As₂W (C2/m, monoclinic), Ge-on-As substitution (Ge(As)) (6-fold site), substitution level 1/24 by DFT-PBEsol -> near-Fermi-level density of states (DOS, window half-width ≈ 0.4 eV) 0.396 states/eV per atom